Simulation summary

HSE06+TS (on r2SCAN+rVV10's structures) run on trigonal Mg₂Ga₂Se₃S₂ in P3̄m1, scheme: MBD-FI, parts: layers finished: exfoliation energy in HSE06+TS = 20.5 meV/Å²
HSE06+TS (on r2SCAN+D4's structures) run on TaTe3 in Cmcm, scheme: MBD-FI, parts: layers finished: exfoliation energy in HSE06+TS = 32.33 meV/Å²
HSE06+TS (on r2SCAN+U+rVV10's structures) run on trigonal Cu₃Mg(OH)₆Cl₂ in P3̄m1, scheme: MBD-FI, parts: layers finished: exfoliation energy in HSE06+TS = 45.4 meV/Å²
HSE06+TS (on r2SCAN+rVV10's structures) run on 2H-tungsten diselenide, scheme: MBD-FI, parts: layers finished: exfoliation energy in HSE06+TS = 32.2 meV/Å²
HSE06+TS (on r2SCAN+rVV10's structures) run on orthorhombic yttrium tritelluride (YTe₃) in Cmcm, scheme: MBD-FI, parts: layers finished: exfoliation energy in HSE06+TS = 28.21 meV/Å²
HSE06+TS (on r2SCAN+D4's structures) run on niobium trisulfide-I in P1̄, scheme: MBD-FI, parts: layers finished: exfoliation energy in HSE06+TS = 27.1 meV/Å²
HSE06+TS (on r2SCAN+rVV10's structures) run on orthorhombic ordered Sn₀.₅Ge₀.₅Se in Pmc2₁, scheme: MBD-FI, parts: layers finished: exfoliation energy in HSE06+TS = 33.1 meV/Å²
HSE06+TS (on r2SCAN+rVV10's structures) run on orthorhombic GaTeCl in Pnnm, scheme: MBD-FI, parts: layers finished: exfoliation energy in HSE06+TS = 13.7 meV/Å²
HSE06+TS (on r2SCAN+rVV10's structures) run on FeNbTe3 in P21/m, scheme: MBD-FI, parts: layers finished: exfoliation energy in HSE06+TS = 29.8 meV/Å²
HSE06+TS (on r2SCAN+rVV10's structures) run on monoclinic strontium lead oxide SrPbO₂ in P2₁/m, scheme: MBD-FI, parts: layers finished: exfoliation energy in HSE06+TS = 43.7 meV/Å²
HSE06+TS (on r2SCAN+U+rVV10's structures) run on orthorhombic vanadium(III) oxybromide (VOBr) in Pmmn, scheme: MBD-FI, parts: layers finished: exfoliation energy in HSE06+TS = 18.3 meV/Å²
HSE06+TS (on r2SCAN+rVV10's structures) run on trigonal Al₂CS in P3̄m1, scheme: MBD-FI, parts: layers finished: exfoliation energy in HSE06+TS = 29.6 meV/Å²
HSE06+TS (on r2SCAN+rVV10's structures) run on monoclinic gold fluoride Au₃F₈ in P2₁/c, scheme: MBD-FI, parts: layers finished: exfoliation energy in HSE06+TS = 15.0 meV/Å²
HSE06+TS run on rhombohedral scandium indium selenide ScIn₂Se₄ in R3̄m, scheme: MBD-FI, parts: layers finished: exfoliation energy in HSE06+TS = 21.0 meV/Å²
HSE06+TS (on r2SCAN+rVV10's structures) run on Fe2Ga2S5 in P-3m1, scheme: MBD-FI, parts: layers finished: exfoliation energy in HSE06+TS = 23.4 meV/Å²
HSE06+TS (on r2SCAN+rVV10's structures) run on Pb3(BO3)2 in C2/m, scheme: MBD-FI, parts: layers finished: exfoliation energy in HSE06+TS = 25.8 meV/Å²
HSE06+TS (on r2SCAN+U+rVV10's structures) run on orthorhombic CrOF in Pmmn, scheme: MBD-FI, parts: layers finished: exfoliation energy in HSE06+TS = 40.2 meV/Å²
HSE06+TS (on r2SCAN+rVV10's structures, with its gain from restacking) run on RhGeTe4 in C2/m, scheme: MBD-FI, parts: layers finished: exfoliation energy in HSE06+TS = 36.35 meV/Å²
HSE06+TS (on r2SCAN+rVV10's structures) run on tetragonal Bi₂OSe₂ in P4/nmm, scheme: MBD-FI, parts: layers finished: exfoliation energy in HSE06+TS = 32.8 meV/Å²
HSE06+TS (on r2SCAN+U+rVV10's structures) run on rhombohedral TiGeO₃ in R3̄, scheme: MBD-FI, parts: layers finished: exfoliation energy in HSE06+TS = 26.4 meV/Å²
HSE06+TS (on r2SCAN+rVV10's structures) run on Bi2MgTe4 in R-3m, scheme: MBD-FI, parts: layers finished: exfoliation energy in HSE06+TS = 17.0 meV/Å²
HSE06+TS (on r2SCAN+rVV10's structures) run on monoclinic CrPSe₄ in C2/m, scheme: MBD-FI, parts: layers finished: exfoliation energy in HSE06+TS = 17.42 meV/Å²
HSE06+TS (on r2SCAN+rVV10's structures) run on rhombohedral AlGeTe in R3̄m, scheme: MBD-FI, parts: layers finished: exfoliation energy in HSE06+TS = 19.0 meV/Å²
HSE06+TS (on r2SCAN+rVV10's structures) run on smirnite (Bi₂O₂(TeO₃)), scheme: MBD-FI, parts: layers finished: exfoliation energy in HSE06+TS = 29.99 meV/Å²